DFT results

Crystal & Space group & Case & Method & Result \\
\hline
WSnPtS6 & P3m1 & on the lattice of VSnPtS6 & TASK & N(E) within ~0.2 eV of E$_{F}$ 0.165 states/eV per atom \\
Mn$_{2}$SnSe$_{4}$ & I$\bar{4}$2m & - & DD-r²SCANH & magnetization M 0.00 μB per atom \\
bromoform (CHBr$_{3}$) & P6$_{3}$ & pressurized to 2 GPa & DFT-LDA & theoretical E$_{g}$^dir 3.139 eV \\
Hg2Mg3SSe4 & R3m & - & r2SCAN meta-GGA & mean atomic volume 26.8 Å³/atom \\